First-principles data

Zr4Sc2C3 (C2/m)
functional: HSE06 hybrid DFT
remark: without LO-TO splitting
highest zone-center phonon frequency: 587 cm-1

Cd2Ni3Si (R-3m, #166)
functional: PET-OMat-S (machine-learned potential)
remark: without LO-TO splitting
highest zone-center phonon frequency: 373 cm-1

CdSnS3 (R-3, #148)
functional: MACE-MPA-0+D3(BJ) (machine-learned potential)
remark: without LO-TO splitting
highest zone-center phonon frequency: 335 cm-1

Au3Ag2 (C2/m, #12), under an applied pressure of 8 GPa
functional: EAM (force field)
remark: without LO-TO splitting
highest zone-center phonon frequency: 173 cm-1